DFT results

- amorphous In-Ga-O with In:Ga = 3:1, In atom (bonded to 6 O at 2.08 to 2.52 Å), sample 7, generated by quenching, no defect introduced: LAK on r2SCAN geometries (remark: such values missed their lab check, which had only other elements; a learned potential made the glass) ¹¹⁵In NMR quadrupolar coupling parameter C_Q -144 MHz
- bilayer AlSe (GaSe type), antiparallel, AbbA CbbC, stacking listed bottom to top, anions in uppercase: rev-vdW-DF2 with spin-orbit coupling (remark: not checked against measurements) valence band maximum with respect to the top-side vacuum level, at 0.21 of the Γ→K distance -5.761 eV, proportion of the valence-band-edge state localised in layer 1 from the bottom 50 %, proportion of the valence-band-edge state localised in layer 2 from the bottom 50 %, lowest conduction-band energy referred to the vacuum above (at 0.92 of the way from the zone centre to M) -4.076 eV, contribution of layer 1 from the bottom to the conduction band minimum 50 %, contribution of layer 2 from the bottom to the conduction band minimum 50 %
- AlN(0001) with three OH and one H2O per four outermost Al atoms, one on each, Zr atom (bonded to 4 Cl, and to 3 O of the surface) of intact adsorbed ZrCl4, θ = 1.00 nm⁻²: HSE06 ΔSCF on r2SCAN+rVV10 geometries (remark: not checked against measurements; the slab has an unscreened polarization field; the surface is metastable, as it has a lower form; partly dissociated, with a bond stretched by over 18%; a bond of the surface opens; less sure for a transition metal in a compound) Zr 3d5/2 CLS relative to Zr coordinated to 4 Cl in an isolated ZrCl4 molecule -2.17 eV
- Cl_O defect in a-In-Ga-Zn-O with a cation ratio of In:Ga:Zn = 4:2:3, O site, originally CN = 3 with r(O–In) = 2.10, 2.11, 2.18 Å, EC − EF = 0, w.r.t. ½Cl2 and ½O2: DD-PBE0 (remark: a learned potential made the glass; not checked against measurements; one site in one model; may include the glass's own relaxation) energy of formation for charge state -1 2.30 eV
- amorphous ZrSiO4 network, reaction Si-O + H2 → Si-H + H-O of one molecule with one Si-O bond, at one 1.61 Å bond of the attacked SiO4 unit, selected for low transition-state energy, the leaving O bridging 1 Si and 1 Zr at an angle of 126°: r2SCAN on r2SCAN+rVV10 geometries (remark: the same calculation in r2SCAN+rVV10 missed its lab check on reaction energies; a learned potential made the glass; the search is unsure in glasses with a metal; the attacked bond doesn't fully break) ΔrE relative to the infinitely separated molecule and glass, negative if exoergic 1.02 eV
- β-Si3N4(0001) with 6.0 NH2 and 6.0 NH per nm², band of the umbrella of CH3 bonded to N (2 modes per cell) at the reacting site after the step N-H* + Mo(NtBu)2(NMe2)2 → N-Mo(NtBu)2(NMe2)* + HNMe2, 1.5 nm² cell: PBEsol (remark: not checked against measurements; the product may have lower forms; rough, from few k-points) IR intensity per cell summed over both in-plane directions 6.5 km/mol
- amorphous Si4O5N2 network, reaction Si-O + HBr → Si-Br + H-O of one molecule with one Si-O bond, at the saddle point for cleaving one typical 1.61 Å bond of a 149° Si–O–Si bridge, attacked Si center with 3 O and 1 N ligands, leaving O linked to 2 Si: r2SCAN+rVV10 (remark: a learned potential made the glass; the attacked bond doesn't fully break) net Bader charge of the silicon atom under attack 3.16 e, Bader charge on the leaving O atom -1.54 e, net atomic charge of the molecule's Br from Bader analysis -0.70 e, Bader effective charge of the H atom that undergoes transfer 0.70 e
- homogeneous gas-phase protolytic reaction between WCl5 and PH3 producing W(PH2)Cl4 and HCl: ωB97M-V//ωB97X-D3(BJ) Eckart transmission coefficient for the highest-energy transition state at 100 °C 1.4, Eckart transmission coefficient for the highest-energy transition state at 200 °C 1.2, Eckart transmission coefficient for the highest-energy transition state at 300 °C 1.2, Eckart transmission coefficient for the highest-energy transition state at 400 °C 1.1
- diamond cubic silicon, In–O complex (In_Si–O_i), M_tot = 1 μ_B at q = 0, M_tot = 0 μ_B at q = -1: HSE06 (remark: the pair isn't bound at some charges; such energies were too low in their lab check) Eem for electron capture at q = 0 (vertical, if radiative) 0.43 eV, vertical valence-band-to-defect transition energy, initial charge 0 0.71 eV
- cleavage of HCHO* into CH2* and O* on the (111) face of iridium predosed with 2.5 Me-amd per square nanometre, 1.61 nm² cell, Me-amd: N,N'-dimethylacetamidinate: rev-vdW-DF2 (remark: not checked against measurements) ΔrE for separately adsorbed species -0.04 eV
- amorphous Ta2O5 with 4.7 OH per nm², O atom (in C6H15O3Ti; bonded to C and Ti; one of 2 alike) of the adsorbed product of the step O-Ti(OiPr)3* + H2O → O-Ti(OH)(OiPr)2* + iPrOH (earlier: Ti(OiPr)4 binds at O-H and loses OiPr as iPrOH), coverage 0.79 per nm²: r2SCAN ΔSCF on r2SCAN+rVV10 geometries (remark: its lab check passed, but had no case like this; one small patch, and a learned potential made the glass; the surface is metastable, as it has a lower form; the product may have lower forms) O 1s binding energy (referenced to the vacuum level of the adsorbate-free surface, calibrated to one measured line) 535.54 eV, O 1s core-level shift with respect to the substrate line 0.31 eV, O 1s CLS in the initial-state approximation, relative to the substrate peak -0.18 eV, screening component of the substrate-referenced oxygen 1s binding-energy shift 0.49 eV
- zincblende gallium arsenide, B–vacancy complex (BGa–VGa), charge 0, spin 3/2, about Cs symmetry, nucleus: Ga with 4 As at 2.44 to 2.49 Å, 2.49 Å from the atom with the most spin, mean of 2 alike: PBEsol on HSE06 geometries (remark: the ground state is unsure; not a gapped ground state in this method; the isotropic part lacks core polarization) Fermi contact term for ⁶⁹Ga -8.42 MHz, dipolar hyperfine coupling T(⁶⁹Ga) (A∥ = A_iso + 2T) 1.48 MHz